Computed values

gas-phase dissociation AlMe2(hfac) → AlMe2 + hfac, hfac: hexafluoroacetylacetonato by PBE0-D3(BJ)//ωB97X-D3(BJ) (remark: not checked against measurements) → bond dissociation energy at 0 K 5.84 eV
the gas-phase dissociation IrF3(OH) → IrF3 + OH by PBE0-D3(BJ)//ωB97X-D3(BJ) (remark: not checked against measurements) → bond dissociation energy at 0 K 3.27 eV
gas-phase dissociation InCpMe → InCp + CH3 by B2GP-PLYP-D3(BJ)//ωB97X-D3(BJ) (remark: not checked against measurements) → bond dissociation energy at 0 K 0.09 eV
the gas-phase dissociation MgO → Mg + O by ωB97M-V//ωB97X-D3(BJ) (remark: not checked against measurements; spin-contaminated) → bond dissociation energy at 0 K 2.10 eV
gas-phase dissociation Ni(CO)(PMe3) → Ni(PMe3) + CO by ωB97M-V//ωB97X-D3(BJ) (remark: not checked against measurements; far from the other functionals; a ground state's spin is unsure) → bond dissociation energy at 0 K 2.01 eV
the gas-phase dissociation HfCl2(OH) → HfCl2 + OH by ωB97M-V//ωB97X-D3(BJ) (remark: not checked against measurements) → bond dissociation energy at 0 K 5.54 eV
gas-phase dissociation InMe3(C2H4) → InMe3 + C2H4 by CCSD(T)//ωB97X-D3(BJ) (remark: not checked against measurements) → bond dissociation energy at 0 K 0.27 eV
removal of H2O from gaseous SiH2(OH2) to leave SiH2 by ωB97M-V//ωB97X-D3(BJ) (remark: not checked against measurements) → bond dissociation energy at 0 K 0.58 eV
the gas-phase dissociation Pd(O2CH) → Pd + O2CH by CCSD(T)//ωB97X-D3(BJ) (remark: not checked against measurements) → bond dissociation energy at 0 K 3.17 eV
splitting of a free SiFBr3 molecule into neutral SiBr3 and F fragments by r²SCAN-D4//ωB97X-D3(BJ) (remark: not checked against measurements) → bond dissociation energy at 0 K 6.22 eV
the gas-phase dissociation Si(iPr)F3 → SiF3 + iPr by r²SCAN-D4//ωB97X-D3(BJ) (remark: not checked against measurements) → bond dissociation energy at 0 K 3.64 eV
gas-phase dissociation ZnMe(NEt2) → Zn(NEt2) + CH3 by ωB97M-V//ωB97X-D3(BJ) (remark: not checked against measurements) → bond dissociation energy at 0 K 3.31 eV
gas-phase dissociation AsH2(iPr) → AsH(iPr) + H by B2GP-PLYP-D3(BJ)//ωB97X-D3(BJ) (remark: not checked against measurements) → bond dissociation energy at 0 K 3.00 eV
gas-phase dissociation SeMe(CF3) → SeMe + CF3 by ωB97M-V//ωB97X-D3(BJ) (remark: not checked against measurements) → bond dissociation energy at 0 K 2.78 eV
gas-phase dissociation APTES → CH3CH2OSi(O)(OCH2CH3)CH2CH2CH2NH2 + C2H5, parent molecule: (3-aminopropyl)triethoxysilane by ωB97M-V//ωB97X-D3(BJ) (remark: not checked against measurements) → bond dissociation energy at 0 K 3.85 eV
splitting of a free WF4(NH2) molecule into neutral WF3(NH2) and F fragments by PBE0-D3(BJ)//ωB97X-D3(BJ) (remark: not checked against measurements) → bond dissociation energy at 0 K 5.36 eV
the gas-phase dissociation CoH(CO)4 → CoH(CO)3 + CO by PBE0-D3(BJ)//ωB97X-D3(BJ) (remark: not checked against measurements) → bond dissociation energy at 0 K 1.54 eV
gas-phase dissociation GeMe3(OiPr) → GeMe3 + OiPr by r²SCAN-D4//ωB97X-D3(BJ) (remark: not checked against measurements) → bond dissociation energy at 0 K 3.82 eV
gas-phase dissociation Ni(CO)2(NCMe) → Ni(CO)(NCMe) + CO, NCMe: acetonitrile by PBE0-D3(BJ)//ωB97X-D3(BJ) (remark: not checked against measurements) → bond dissociation energy at 0 K 1.26 eV
splitting of a free SnCl2(OH) molecule into neutral SnCl(OH) and Cl fragments by r²SCAN-D4//ωB97X-D3(BJ) (remark: not checked against measurements) → bond dissociation energy at 0 K 1.96 eV
splitting of a free CH2FCl molecule into neutral CH2Cl and F fragments by r²SCAN-D4//ωB97X-D3(BJ) (remark: not checked against measurements) → bond dissociation energy at 0 K 4.52 eV
the gas-phase dissociation CuCp(CO) → Cu(CO) + Cp by ωB97M-V//ωB97X-D3(BJ) (remark: not checked against measurements) → bond dissociation energy at 0 K 3.81 eV
gas-phase dissociation AlH2Et → AlHEt + H by CCSD(T)//ωB97X-D3(BJ) (remark: not checked against measurements) → bond dissociation energy at 0 K 3.60 eV
splitting of a free SeHBr molecule into neutral SeBr and H fragments by CCSD(T)//ωB97X-D3(BJ) (remark: not checked against measurements) → bond dissociation energy at 0 K 2.99 eV